Simulation summary

formula	case	method	remark	XPS chemical shift of Hf 4f7/2 vs. Hf bonded to 4 I in HfI4(g) (adsorbate-free surface work function added) [eV]	initial-state Hf 4f7/2 binding energy shift (vs. Hf bound to 4 I in gaseous HfI4, work function of the adsorbate-free surface added) [eV]	final-state (FS) term of the Hf 4f7/2 CLS (ref. Hf bound to 4 I in HfI4 gas, adsorbate-free surface WF added) [eV]
bare NiSi(010), in the setting Pnma, whose b is the shortest axis	Hf atom (bonded to 4 I, and to 3 Si and 4 Ni of the surface) of intact adsorbed HfI4, coverage 0.89 per nm²	r²SCAN ΔSCF on r²SCAN+rVV10 geometries	not checked against measurements; the thin slab distorts; the surface is metastable, as it has a lower form; partly dissociated, with a bond stretched by over 18%; at best metastable, as a reacted form is lower; less sure for a transition metal in a compound	-3.16	-0.71	-2.45